formula & symmetry & method & calculated bandgap [eV] \\
\hline
Sc5RhNi4 & P4/mmm & PBEsol+DMFT & 0.00 \\